Computed values

rutile stannic oxide (P4₂/mnm, tetragonal) was studied in r2SCAN+D3 (remark: the highest of several in any direction), where its LO phonon at Γ equals 752 cm⁻¹.
Ruddlesden-Popper Sr2TiO4 (I4/mmm) was studied in PBEsol (remark: the highest of several in any direction), where its LO phonon at Γ equals 724 cm⁻¹.
Within BLYP, cubic perovskite potassium tantalum oxide (remark: the highest of several) is found to have a LO phonon at Γ of 741 cm⁻¹.
delafossite copper(I) gallium oxide was studied in r2SCANh (remark: the highest of several in any direction), where its LO phonon at Γ equals 772 cm⁻¹.
bismuth telluride iodide (P3m1, trigonal) was studied in HSEsol (remark: the highest of several in any direction), where its LO phonon at Γ equals 159 cm⁻¹.
Within HSEsol, K2SO4 (Pnma) (remark: the highest of several in any direction) is found to have a LO phonon at Γ of 1235 cm⁻¹.
Within HSE06, ilmenite-type cobalt metatitanate (remark: the highest of several in any direction) is found to have a LO phonon at Γ of 776 cm⁻¹.
xenotime erbium orthophosphate was studied in r2SCAN (remark: the highest of several in any direction), where its LO phonon at Γ equals 1188 cm⁻¹.